{"compound": "V-Rh-Al compound VRh5Al4", "space_group": "P4/mmm", "method": "r2SCAN meta-GGA", "bulk modulus B [GPa]": 213}
{"compound": "Y-Co-Al compound YCoAl5", "space_group": "P4/mmm", "method": "r2SCAN meta-GGA", "bulk modulus B [GPa]": 100}
{"compound": "Ag-Al compound Ag2Al3", "space_group": "Immm", "method": "r2SCAN meta-GGA", "bulk modulus B [GPa]": 100}
{"compound": "Sc-Ru-Al compound Sc3Ru2Al", "space_group": "P4/mmm", "method": "r2SCAN meta-GGA", "bulk modulus B [GPa]": 119}
{"compound": "Sr-Sc-Pt compound SrSc2Pt3", "space_group": "P4/mmm", "method": "r2SCAN meta-GGA", "bulk modulus B [GPa]": 104}
{"compound": "In11Se16", "space_group": "P-4m2", "method": "r2SCAN+rVV10", "bulk modulus B [GPa]": 47}
{"compound": "Ba-In compound Ba5In", "space_group": "C2/m", "method": "r2SCAN meta-GGA", "bulk modulus B [GPa]": 10}
{"compound": "La2PdPt3P4 (lanthanum palladium platinum phosphide)", "space_group": "P-4m2", "method": "r2SCAN meta-GGA", "bulk modulus B [GPa]": 148}
{"compound": "Ho2SbO2", "space_group": "I4/mmm", "method": "r2SCAN meta-GGA", "bulk modulus B [GPa]": 84}
{"compound": "Co-Ni-Pd compound CoNiPd", "space_group": "C2/m", "method": "r2SCAN meta-GGA", "bulk modulus B [GPa]": 201}
{"compound": "ZnCo3F8 (zinc cobalt fluoride)", "space_group": "C222", "method": "r2SCAN+U", "bulk modulus B [GPa]": 59}
{"compound": "Sc5VN6 (scandium vanadium nitride)", "space_group": "C2/m", "method": "r2SCAN meta-GGA", "bulk modulus B [GPa]": 213}
{"compound": "LaNiAu", "space_group": "C2/m", "method": "r2SCAN meta-GGA", "bulk modulus B [GPa]": 87}
{"compound": "Zn2MnO4", "space_group": "P4322", "method": "r2SCAN+U", "bulk modulus B [GPa]": 184}
{"compound": "Zr4C2PS", "space_group": "P-6m2", "method": "r2SCAN meta-GGA", "bulk modulus B [GPa]": 176}
{"compound": "Ta-W-Mo compound Ta3W2Mo3", "space_group": "Immm", "method": "r2SCAN meta-GGA", "bulk modulus B [GPa]": 260}